We ran r2SCAN on r2SCAN+rVV10 geometries on a surface Ru atom (bonded to H, O and 9 Ru, and to O of the adsorbate; 1.0 Å below the adsorbate-free surface's top heavy atom) beside the adsorbed product of the step H2O → OH* + H* (H2O dissociates at a bond to H) on O(2×2)/Ru(0001) surface with hcp-site O at 1/4 ML coverage (surface concentration Γ = 0.99 nm⁻²) (remark: the product may have lower forms) and found that its Bader charge of Ru (ground state) is 0.44 e and its Bader charge of Ru (with the core hole, counting its charge) is 0.11 e. We ran r2SCAN on r2SCAN+rVV10 geometries on a surface Ru atom (bonded to 6 Al and 4 Ru, and to F of the adsorbate; level with the adsorbate-free surface's top heavy atom; one of 2 alike) beside reacted SiF4 (split into F3Si (on Ru) and F (on Al and Ru)) on pristine RuAl(110) (surface concentration Γ = 1.00 nm⁻²) (remark: other products may be lower) and found that its Bader charge of Ru (ground state) is -1.46 e and its Bader charge of Ru (with the core hole, counting its charge) is -1.34 e.